Calculated properties

We ran r2SCAN+rVV10 on Pb2HgO2Cl2 (space group C2/m, no. 12) and found that its density is 7.92 g/cc, its formation energy ΔEcp relative to the most competing phases is -50 meV per atom and its E_coh is 3.39 eV atom⁻¹.

We ran r2SCAN+rVV10 on K3Hg2Bi3 (space group Cmcm) and found that its density is 7.00 g/cc, its E_coh is 1.88 eV atom⁻¹ and its electronic density of states at the Fermi level N(EF) is 0.032 per eV per atom.

We ran r2SCAN+rVV10 on Li2PdF6 (lithium palladium fluoride) (space group Pnnm, no. 58) and found that its density is 4.14 g/cc and its E_coh is 3.77 eV atom⁻¹. Experiment gives Li2PdF6 (Na2SnF6 type, P42/mnm) a density of 4 g/cm³ (pycnometry).

When ordered TiTa0.5Nb0.5 (space group F-43m, no. 216) is calculated with PBE, the density is 8.66 g/cc, the E_coh is 6.37 eV atom⁻¹ and the electronic density of states at the Fermi level N(EF) is 1.88 per eV per atom.